{"formula": "amorphous-phase InGaZnO₄", "case": "O atom (bonded to 2 In and 2 Zn; 3.44 Å from the defect) at interstitial H (charge -1; as a hydroxyl; nearest metals Zn at 2.4 Å, Zn at 2.4 Å, Zn at 2.5 Å, In at 2.7 Å and Ga at 2.8 Å)", "xc": "LAK on r2SCAN geometries", "remark": "such values missed their lab check; a learned potential made the glass; metals trap two of the electrons, and in HSE06 such forms are almost never as stable as charge +1; includes a lasting rearrangement of the glass", "quadrupole coupling C_Q of ¹⁷O [MHz]": 1.07}